First-principles data

According to DFT (PBE), the C<sub>3</sub>Hf<sub>2</sub>Ta (001) surface (space group I4/mmm) (13.6 Å thick) has a density of states within about 0.2 eV of the Fermi level of 0.177 states/eV per atom.
According to r2SCAN meta-GGA, a neutral H interstitial in CaF2 (space group Fm-3m) (24-atom cell, Ca-rich) has a formation energy of 2.5 eV.
At the DFT (PBE) level, the AsGa<sub>5</sub>P<sub>4</sub> (010) surface (space group Cm) (3.9 Å thick) shows a surface energy of 0.5 J/m².
At the r²SCAN+SOC level, C<sub>4</sub>NbTa<sub>3</sub> (space group Cmmm) shows a density of states within about 0.4 eV of the Fermi level of 0.313 states/eV per atom.
According to rev-vdW-DF2, a sheet of 3R-MoSSe (space group R3m) (2 layers) (remark: doubtful) has an electron affinity of 3.7 eV.
According to DFT (PBE), the Cd<sub>2</sub>SeTe (11-20) surface (space group P3m1) (6.7 Å thick) has an electron affinity of 3.8 eV.
At the SevenNet-0 (machine-learned potential) level, a neutral F vacancy (site 1 of 2) in CsHgF3 (space group P4/mmm) (under +2% of biaxial strain in the (001) plane, 30-atom cell, from the pure elements) shows a formation energy of 2.6 eV.
According to PET-OMat-S (machine-learned potential), Ga3AlInAsSb4 (space group Cm) has a volume of 30 Å³ per atom.
At the DFT-LDA level, a neutral H interstitial in Hf2Si (space group I4/mcm) (24-atom cell) shows a largest shift of a host atom of 0.053 Å.
According to r²SCAN+D3(BJ), the (100) surface of α-MgH2 (space group P42/mnm) (13.5 Å film) (remark: doubtful: it includes the strain energy of another functional's geometry) has a surface energy of 0.8 J/m².
At the DFT (PBE) level, the SeTe<sub>5</sub> (100) surface (space group C2) (11.7 Å thick) shows a surface energy of 0.4 J/m².
According to DFT (PBE), a neutral missing phosphorus atom (V<sub>P</sub>) in Al<sub>4</sub>AsPSb<sub>2</sub> (space group Pm) (relative to the pure elements, supercell of 32 atoms) has a formation energy of 3.5 eV.
At the PBE0@PBE level, the CuPt-ordered AsGa<sub>2</sub>P (11-20) surface (space group R3m) (3.9 Å thick) shows an ionization energy of 6.1 eV.
At the DFT (PBE) level, the orthorhombic BaCl<sub>2</sub> (010) surface (9.4 Å thick) shows an ionization energy of 6.9 eV.
At the optB88-vdW level, Ge<sub>4</sub>SiSn<sub>3</sub> (space group P-43m) shows a calculated band gap of 0.0 eV.
According to r2SCAN meta-GGA, the (110) surface of KHS (space group P21/m) (9.5 Å film) has an ionization energy of 4.8 eV.
According to DFT (PBEsol), a neutral Ga vacancy (next to 2 As and 2 P) in Ga2Al3P3As2 (space group Cm) (30-atom cell, from the pure elements) has a formation energy of 4.1 eV.
At the MACE-MPA-0 (machine-learned potential) level, a neutral missing magnesium atom (V<sub>Mg</sub>) (site 3 of 7) in AlMg<sub>14</sub>Zn (space group Amm2) (relative to the pure elements, supercell of 32 atoms) shows a formation energy of 0.7 eV.
According to r2SCAN meta-GGA, neutral interstitial carbon (C<sub>i</sub>) in face-centered cubic Li (36-atom host supercell) has a density of states within about 0.4 eV of the Fermi level of 0.427 states/eV per atom.
At the DFT (PBEsol) level, GeO<sub>6</sub>Ti<sub>2</sub> (space group C2) (remark: doubtful) shows a hole mass (harmonic mean over directions) of 2.748 m_e.
At the revPBE level, the (001) surface of RuNiGe2 (space group P21) (9.5 Å film) shows a density of states within about 0.2 eV of the Fermi level of 0.585 states/eV per atom.
According to DFT (PBEsol), the CoMnNiPd (110) surface (space group Pmm2) (6.4 Å thick) has a magnetic moment of 1.6 μB per atom.
According to DFT-LDA, the K<sub>3</sub>P (0001) surface (space group P6<sub>3</sub>/mmc) (14.6 Å thick) has a calculated smallest direct gap of 0.469 eV.
According to WC, a neutral missing oxygen atom (V<sub>O</sub>) in layered LiO<sub>2</sub>Ti (space group R-3m) (relative to the pure elements, supercell of 28 atoms) (remark: doubtful: it includes the strain energy of another functional's geometry) has a formation energy of 6.1 eV.